- TiSi [Pnma], Mn on Ti's site: optB86b-vdW on r2SCAN geometries (remark: not checked against measurements) solution energy of Mn relative to bulk Mn and bulk Ti 1.80 eV
- homogeneous gas-phase protolytic reaction between SiBr3OCH3 and CH3OH producing SiBr2(OCH3)2 and HBr: transition-state theory with Eckart tunneling on PW6B95-D3(BJ)//ωB97X-D3(BJ) (remark: the same calculation in ωB97M-V missed its lab check on rates) log10 of the high-pressure-limit rate constant (cm³ molecule⁻¹ s⁻¹) at 100 °C -22.7, log10 of the high-pressure-limit rate constant (cm³ molecule⁻¹ s⁻¹) at 200 °C -21.1, log10 of the high-pressure-limit rate constant (cm³ molecule⁻¹ s⁻¹) at 300 °C -20.1, log10 of the high-pressure-limit rate constant (cm³ molecule⁻¹ s⁻¹) at 400 °C -19.3
- clean W(110), band of the Mo-F stretch of F bonded to Mo and W (mixed with the W-F stretch of F bonded to Mo and W; 2 modes per cell) at the reacting site after the step MoF6 → MoF5* + F*, 1.1 nm² cell: r2SCAN+rVV10 (remark: not checked against measurements; the product may have lower forms) absolute IR intensity A per cell (E-field perpendicular to the surface) 7.8 km/mol
- gallium(III) arsenide [F-43m], V_As at the As core of the perfect 60° dislocation, Burgers vector 1/2⟨110⟩, line along ⟨110⟩, glide plane (111), core structure: glide set, with a 5/7 ring and a single period, one defect per 16.0 Å of line: HSE06 on r2SCAN geometries (remark: not checked against measurements; includes the potential of a charged line, which depends on the cell) charge transition level ε(+1/0) at the dislocation core, relative to the bulk VBM 0.59 eV, charge transition level ε(0/-1) at the dislocation core, relative to the bulk VBM 0.59 eV
- Ag/Ta(110), single adatom at a close-packed step: transition-state theory on PBEsol (remark: the same calculation in r2SCAN+rVV10 missed its lab check on barriers; the search for paths was incomplete) adatom jump rate per path on the terrace at 25 °C 6.2e+06 s⁻¹, adatom jump rate per path on the terrace at 100 °C 7.1e+07 s⁻¹, adatom jump rate per path on the terrace at 250 °C 1.1e+09 s⁻¹, adatom jump rate per path on the terrace at 400 °C 5.2e+09 s⁻¹
- HZO [Pc], Sc_Hf–H_i, polar orthorhombic phase, Hf and Zr in alternate (001) planes, charge -2, atom: Hf with 1 H at 2.00 Å and 7 O at 2.07 to 2.43 Å, 2.0 Å from the defect: PBEsol ΔSCF on r2SCAN geometries (remark: such values missed their lab check, which had only other elements; the frozen core may make Hf's shifts 10 to 20% too large) Hf 4f core-level shift relative to the perfect crystal -0.43 eV
- the reaction Ta(CH3)2(NH3)Cl2* → Ta(CH3)(NH3)Cl2* + CH3* on N-terminated ε-TaN(10-11): RPBE//rev-vdW-DF2 (remark: this method puts whole depositions too far uphill) reaction energy at infinite separation of the adsorbed species -0.80 eV
- aluminum nitride, Pb_Al, charge -1: PBEsol (partly with r2SCAN force constants) + T-matrix (remark: not checked against measurements; the defect's scattering is probably a little low; a charged defect's resonance can depend on the cell's size) lowest phonon scattering resonance frequency (sharp or broad) from phase-shift analysis 2.1 THz
- gallium(III) phosphide, Mn_Ga, net spin 4 μB at charge 0 and 5 μB at charge -1: HISS ΔQ in the one-dimensional configuration coordinate diagram (0/-1) 1.31 amu^½ Å, max. atomic displacement, 0/-1 0.06 Å
- bare β-Mo2N(001), ordered monolayer of the thiol C12H26S (R-SH → RS* + ½ H2, R = dodecyl), 5.54 molecules per nm², 1 per cell: rev-vdW-DF2 (remark: r2SCAN+rVV10's magnetism here may be an artefact) number of gauche defects in the tails 0 per cell, average number of bonds formed with the substrate 2 per molecule, mean molecule–substrate sulfur–molybdenum bond distance 2.53 Å
- monoclinic zirconium oxide, O_i–O_i, charge +1, at a 3-fold site of O, C1 symmetry, local vibrational mode: the 2nd highest of 2, mainly a stretch of O-O: r2SCAN (remark: its lab check passed, but had no case like this) change in harmonic vibrational wavenumber when oxygen-18 replaces both oxygen-16 atoms of the defect -26.2 cm-1, harmonic mode shift Δν upon ¹⁸O labeling of one ¹⁶O site 1.47 Å away from the defect O -25.1 cm-1
- divanadium nitride [P-31m], vacancy-assisted Mn migration, on V's site, paired with a vacancy of V: RPBE on r2SCAN geometries (remark: the same calculation in r2SCAN missed its lab check) activation energy for diffusion with a frozen-in vacancy concentration 2.04 eV
- non-crystalline Ga-Zn oxide of metal composition Ga:Zn = 5:1, O atom (bonded to 2 Ga and 1 Zn; 2.69 Å from the defect) at interstitial H (charge +1; as a hydroxyl; nearest metals Ga at 2.4 Å, Ga at 2.5 Å, Ga at 2.9 Å, Ga at 3.0 Å and Ga at 3.0 Å): r2SCAN (remark: such values missed their lab check; a learned potential made the glass) nuclear quadrupole coupling constant C_Q of ¹⁷O 5.41 MHz, electric field gradient asymmetry parameter 0.21
- Al2SbAs [P-4m2], K_Al, an ordered alloy: r2SCAN+rVV10 net atomic charge of K from Bader analysis, defect charge state +1 0.75 e, net atomic charge of K from Bader analysis, defect charge state 0 0.72 e, net atomic charge of K from Bader analysis, defect charge state -1 0.72 e, net atomic charge of K from Bader analysis, defect charge state -2 0.71 e
- CH2CHCH adsorbed on Al/Rh-terminated RhAl(110) precovered with 3.0 I per nm², 1.01 nm² cell: r2SCAN+rVV10//rev-vdW-DF2 (remark: the same calculation in rev-vdW-DF2 missed its lab check on clean surfaces) energy of formation from CH4(g) and H2(g) 3.38 eV, shift in adsorption energy vs. the clean surface (positive if weaker) -0.07 eV
- IrF6 adsorbed on Si-terminated IrSi(011) (axes b < a < c) precovered with 3.8 N(CH3)2 per nm², 1.57 nm² cell: rev-vdW-DF2 (remark: the layer rearranges into a higher form than its reference, and a lower one may exist) Bader charge on the adsorbate (net) -2.13 e, change in work function due to adsorption 1.20 eV, maximum harmonic vibrational wavenumber of the adsorbate 594 cm-1
- non-crystalline In-Zn oxide of metal composition In:Zn = 1:1, O atom (bonded to 3 In; 3.52 Å from the defect) at interstitial H (charge -1; as a hydroxyl; nearest metals Zn at 2.5 Å, In at 2.6 Å, In at 2.8 Å, Zn at 2.8 Å and In at 3.5 Å): HSE06 on r2SCAN geometries (remark: such values missed their lab check; a learned potential made the glass; it may ionize in a larger cell; metals trap two of the electrons, and in HSE06 such forms are almost never as stable as charge +1; includes a lasting rearrangement of the glass) nuclear quadrupole coupling constant C_Q of ¹⁷O 6.14 MHz
- clean Nb(110), ordered monolayer of the thiol C18H38S (R-SH → RS* + ½ H2, R = octadecyl), 3.72 molecules per nm², 2 per cell: rev-vdW-DF2 (remark: this kind of calculation missed its lab check; such tilts were far too large) avg. tail tilt vs. surface normal 47.5 °
- non-crystalline Ga-Zn oxide of metal composition Ga:Zn = 1:1, O atom (bonded to 2 Ga and 1 Zn; 2.78 Å from the defect) at an O vacancy holding one H (charge -1; as H on metal; the missing O was bonded to 1 Ga and 3 Zn; nearest metals Ga at 1.8 Å, Zn at 2.6 Å, Zn at 2.6 Å, Zn at 2.7 Å and Ga at 2.8 Å): r2SCAN (remark: not checked against measurements; a learned potential made the glass; metals trap two of the electrons; includes a lasting rearrangement of the glass; without the cell's charged background, about 0.2 eV higher per unit of positive charge; with the core hole its sign may differ) initial-state contribution to the O 1s binding energy shift from the average over O atoms in the defect-free film 0.17 eV, initial-state O 1s core-level binding energy shift relative to the same atom in the defect-free structure 0.18 eV
- β-Si3N4(0001) with 6.0 NH2 and 6.0 NH per nm², reaction Al-N-H* + Si2Cl6 → Al-N-Si(SiCl3)Cl2* + HCl (next cycle's ligand exchange; following N-H* + AlMe3 → N-AlMe2* + CH4 and then N-AlMe2* + NH3 → N-AlMe(NH2)* + CH4 and then N-AlMe(NH2)* + NH3 → N-Al(NH2)2* + CH4; the grafted Al is bonded to one N and two NH2 of the surface; SiCl3 = trichlorosilyl), 1.50 nm² cell: r2SCAN+rVV10 product bond length r(Si–N) for the newly formed bond 1.66 Å
- [WO(C6H4O2)(C6H5O2)2] in water, distorted octahedral, singlet, ligand bound by 4 phenolic O and 1 phenolic OH, protonated at coordinated phenolic O and phenolic O; ligand, in any protonation state: catecholate: ωB97M-V/SMD//B3LYP-D4 with no outer waters HOMO energy -8.399 eV, ε_LUMO (orbital may be diffuse) -0.726 eV, implicit-solvent free energy of solvation -73.5 kJ mol⁻¹, molecular dipole moment 8.47 D
- pristine GaN(10-10), ordered monolayer of the phosphonic acid C12H24F3O3P (R-PO(OH)2 → RPO3H* + H*, R = 12,12,12-trifluorododecyl, H* on a surface anion): r2SCAN+rVV10 on rev-vdW-DF2 geometries (remark: this kind of calculation missed its lab check; at one density or more, protons moved, so the layer isn't quite the equation's product) SAM packing density with the lowest energy per adsorbate (2.43 vs 3.04 vs 4.06) 3.04 molecules/nm²
- the gas-phase addition Ta((CH3)3CN)(N(CH3)2)3 + Si2H6 → Ta(SiH3NC(CH3)3)(N(CH3)2)3(SiH3): transition-state theory with Eckart tunneling on PBE0-D3(BJ)//ωB97X-D3(BJ) (remark: not checked against measurements; a lower saddle may exist; may be far slower at low pressure) log10 of the high-pressure-limit rate constant (cm³ molecule⁻¹ s⁻¹) at 100 °C -32.5, log10 of the high-pressure-limit rate constant (cm³ molecule⁻¹ s⁻¹) at 200 °C -28.9, log10 of the high-pressure-limit rate constant (cm³ molecule⁻¹ s⁻¹) at 300 °C -26.6, log10 of the high-pressure-limit rate constant (cm³ molecule⁻¹ s⁻¹) at 400 °C -24.9
- CdI2-type hafnium disulphide, Ba_Hf, with the pure elements as reservoirs: rev-vdW-DF2 with HSE06 band edges (remark: not checked against measurements) defect formation energy E^f for a mid-gap Fermi level 2.64 eV, most stable charge state with the Fermi level at midgap 0.00 e